Simulation summary

PBEsol+D3(BJ) run on Zn2Ga2N2SO (Pm) (remark: doubtful: the gap is so narrow that the bands may be inverted) finished: directional harmonic mean hole mass ⟨1/mh*⟩⁻¹ = 0.319 m_e
LDA run on Al2In2PSbAs2 (Cmm2) finished: directional harmonic mean hole mass ⟨1/mh*⟩⁻¹ = 0.121 m_e
GLLB-SC run on Cd2Si2P3As (C2) finished: directional harmonic mean hole mass ⟨1/mh*⟩⁻¹ = 0.282 m_e
r²SCAN+rVV10 run on Na2AgAsS4 (I-4) finished: directional harmonic mean hole mass ⟨1/mh*⟩⁻¹ = 1.180 m_e
r²SCAN run on InK4Br5 (I4/m) finished: directional harmonic mean hole mass ⟨1/mh*⟩⁻¹ = 0.785 m_e
r²SCAN run on BiKSSe (R3m) (remark: doubtful) finished: directional harmonic mean hole mass ⟨1/mh*⟩⁻¹ = 1.673 m_e
PBEsol run on ZnTa2O6 (zinc tantalate) (C2) finished: directional harmonic mean hole mass ⟨1/mh*⟩⁻¹ = 1.914 m_e, modulus of rigidity (Hill average) = 53.89 GPa, VRH Young's modulus = 138.8 GPa, Γ-point frequency of the computational cell's topmost phonon branch = 869.4 1/cm, median energy of optical transitions = 7.622 eV, Poisson's ratio from the Hill-averaged bulk and shear moduli = 0.288
rVV10 run on La2GeI2 (R-3m), 2D sheet, 3-layer stack (remark: doubtful) finished: directional harmonic mean hole mass ⟨1/mh*⟩⁻¹ = 0.316 m_e